DFT results

## splitting of surface-bound SiFI₂ into surface-bound SiFI and one iodine adatom on the silicon/titanium-terminated (131) face of C54 TiSi₂ (a-axis shortest, c-axis longest)
RPBE//rev-vdW-DF2 results
remark: the barrier may be far too high, as the path may not begin at the reactant's lowest pose
energy barrier for the surface reaction from the adsorbed initial state: 0.22 eV

## the W-terminated WC-type WC(0001) / bcc W(110) junction, listed from the bottom up, matched at 14:15 surface cells, strained by up to 1.4%, close-packed rows parallel
PBEsol+SOC + Landauer transport results
remark: the same calculation in r2SCAN missed its lab check on sharp joins of pure metals; an idealized interface
specific resistance: 6.03 fΩ m²
average reflection probability for electrons incident from the lower WC: 48.3 %
R̄ (incident from top W): 85.3 %
area-normalized Landauer conductance: 0.1107 ×10¹⁵ S/m²